Calculated properties

formula & symmetry & system & theory & remark & segregation energy at the smaller site in the fault plane (negative = bound) [eV] & segregation energy at the lowest-energy site near the fault (negative = bound) [eV] \\
\hline
Ru & P63/mmc & Ti_Ru at the (10-12) CTB & PBEsol on r2SCAN geometries & not checked against measurements & -0.199 & -0.412 \\